M'-fergusonite ErTaO4 was studied in r2SCAN meta-GGA (remark: 4f moments left out), where its magnetic moment equals 0.0 μB per atom.